Formula; Symmetry; System; Functional; Remark; Distance between the Hf-N neighbours that the load stretches most (at 20% tensile strain) [Å]; Distance between the Hf-N neighbours that the load stretches most (at 22.5% tensile strain) [Å]; Distance between the Hf-N neighbours that the load stretches most (at 25% tensile strain) [Å]; Distance between the Hf-N neighbours that the load stretches most (at 27.5% tensile strain) [Å]; Distance between the Hf-N neighbours that the load stretches most (at 30% tensile strain) [Å]; Distance between the Hf-N neighbours that the load stretches most (at 32.5% tensile strain) [Å]
HfN; Fm-3m, no. 225; [111] tensile deformation with full transverse and shear relaxation; r2SCAN meta-GGA; past the first instability in r2SCAN; 2.368; 2.387; 2.408; 2.429; 2.451; 2.474